(110)-oriented cubic NbCo₂Cu surface (Fm-3m, No. 225), 6.1 Å slab by DFT-HSE06 -> electronic density of states near the Fermi level (within about 0.2 eV) 0.612 states/eV per atom
monoclinic TaMoSe₄ (Cm, No. 8), 2D sheet, number of layers: 2 by DFT-PBEsol -> electronic density of states near the Fermi level (within about 0.2 eV) 0.245 states/eV per atom
Ta5Te2 (I4/mmm), sheet, 2 layers by HSE12s -> electronic density of states near the Fermi level (within about 0.2 eV) 0.461 states/eV per atom
(0001)-oriented trigonal Pt₂AuAg₃ surface (P-3m1, No. 164), 14.1 Å slab by DFT-r2SCAN (remark: doubtful) -> electronic density of states near the Fermi level (within about 0.2 eV) 0.368 states/eV per atom